Calculated properties

When Si on La's site in hexagonal La2O3 [P-3m1] (charge +1, nearly C3v symmetry) is calculated with PBEsol at r2SCAN's lattice, the mean distance from Si to 4 O neighbours (for the defect's Si) is 1.668 Å.